First-principles data

r2SCAN predicts that a (010) slab of CoTa5 [#65] (6.6 Å film) has a surface energy of 2.8 J/m².
LDA predicts that In2SbSe [#12] has a density of states within about 0.4 eV of the Fermi level of 0.321 states/eV per atom.